Calculated properties

1. Co7ZnO8 [Cm]: DFT (r2SCAN) net magnetic moment 0.19 μB/atom